DFT results

Crystal	Case	Method	Remark	Result
reaction Mo((CH3)3CN)* + O* → Mo(CH3C(CH2)(CH3)N)* + OH* on Mo(111)	-	RPBE//rev-vdW-DF2	this method puts whole depositions too far uphill	reaction energy for separately adsorbed reactants and products 0.45 eV
reaction Si2H6* → 2 SiH3* on Si-terminated tetragonal MoSi2(112) precovered with 7.3 O per nm²	1.24 nm² cell	optB88-vdW//rev-vdW-DF2	not checked against measurements; the surface itself rearranges; the layer rearranges into a lower form than its reference; the layer has a lower arrangement that the search missed; may include a further rebuilding of the surface	reaction energy for separately adsorbed reactants and products -1.66 eV
silicon (100) surface, 2×1 dimer reconstruction, with one hydrogen atom on each dimer atom	reaction Ru(C6H6)(chd) → RuC12H14(H)* (in which its Ru-C bond parts, with what it took from the surface in brackets; Ru(C6H6)(chd) = (benzene)(1,3-cyclohexadiene)ruthenium), 1.18 nm² cell	HSE06-D3(BJ)//r²SCAN+rVV10	not checked against measurements	final-state energy with products adsorbed, relative to reactants at infinite separation -0.62 eV
reaction Ru(dmbd)* → Ru* + dmbd* on Ru(0001)	dmbd: 2,3-dimethylbutadiene	RPBE//rev-vdW-DF2	this method puts whole depositions too far uphill	reaction energy for separately adsorbed reactants and products 0.63 eV
glassy SiO2	reaction Si-O + H2 → Si-H + H-O of one molecule with one Si-O bond, at one 1.62 Å bond picked as typical, with the attacked Si bonded to 4 O, and the leaving O to 2 Si at an angle of 139° to the bond	PBE0-D3(BJ) on r²SCAN+rVV10 geometries	the same calculation in r2SCAN+rVV10 missed its lab check on reaction energies; a learned potential made the glass	ΔrE relative to the infinitely separated molecule and glass, negative if exoergic 1.40 eV
fluorinated monoclinic HfO2(-111), with 18.3 F per nm²	ligand transfer F* + HCOOH → HCOO* + HF, which hands HCOO to a top Hf atom (originally bonded to 5 F and 3 O), 1.31 nm² cell	RPBE//r²SCAN+rVV10	not checked against measurements; the product has a lower form; the starting site has a lower form; the surface is metastable, as it has a lower form	ΔE (separated reactants → separated products) 1.29 eV; desorption energy of the volatile product -0.09 eV
SiCl2F* → SiCl2* + F* on Ni/Si-terminated NiSi(111)	-	r²SCAN+rVV10//rev-vdW-DF2	not checked against measurements	reaction energy for separately adsorbed reactants and products -0.53 eV
bare Cu(111)	reaction Hf(OiPr)4 → C12H27HfO4* + H* (by C-H scission; Hf(OiPr)4 = tetraisopropoxohafnium) at a full inhibitor layer of butanethiol (bound by BuSH → C4H9S* + ½ H2; 6.1 per nm²), less one molecule per cell,, 1.48 nm² cell	r²SCAN+rVV10	not checked against measurements; a surface atom is drawn up, over an unknown barrier	final-state energy with products adsorbed, relative to reactants at infinite separation 0.74 eV
reaction Rh(cod)(Cp)* → Rh(cyclo[CH2CH2CHCHCH2CHCHCH])(Cp)* + H* on Rh(111)	cod: 1,5-cyclooctadiene	RPBE//rev-vdW-DF2	this method puts whole depositions too far uphill; a bond is so stretched that an adsorbate may be little more than its pieces	reaction energy for separately adsorbed reactants and products -0.27 eV
acac transfer from adsorbed Al(acac)(CH3)2 to the Al/Rh-terminated RhAl(110) surface to leave adsorbed Al(CH3)2	acac: acetylacetonate	optB88-vdW//rev-vdW-DF2	this method puts whole depositions too far uphill	reaction energy for separately adsorbed reactants and products 0.88 eV
bare W(110)	reaction EtSH → SEt* + H* (by S-H scission; EtSH = ethanethiol), 1.13 nm² cell	rev-vdW-DF2//r²SCAN+rVV10	not checked against measurements	final-state energy with products adsorbed, relative to reactants at infinite separation -3.29 eV
HCN(ads) → CN(ads) + H(ads) on Si-terminated C54-phase TiSi2(111)	-	rev-vdW-DF2	not checked against measurements; the surface itself rearranges	reaction energy for separately adsorbed reactants and products 0.56 eV